Simulation summary

the gas-phase reaction Ru(CO)4(NH3) → Ru(CO)3(NH3) + CO was studied in PBE0-D3(BJ), where its d_reactant(Ru-C), leaving ligand equals 1.936 Å, its total Wiberg-Mayer bond index to the leaving ligand equals 0.83, its k_rel (relaxed force constant) of the bond undergoing dissociation equals 225 N/m, its atoms-in-molecules (AIM) charge on the leaving ligand in the reactant equals -0.25 e and its electronic dissociation energy to frozen fragments equals 184 kJ/mol. Within r2SCAN meta-GGA, polar orthorhombic (Pca21) Hf0.5Zr0.5O2 with Gd on 6.25% of the cation sites and compensating vacancies on 1.56% of the O sites ((001) film at -1% biaxial strain, one quasi-random Hf15Zr15Gd2O63 cell, single domain, axis 1 the long one and 3 along the polarization as counted from fluorite) (remark: not checked against measurements) is found to have an effective piezoelectric coefficient d33,f of a clamped film along the film normal of -2.76 pm/V.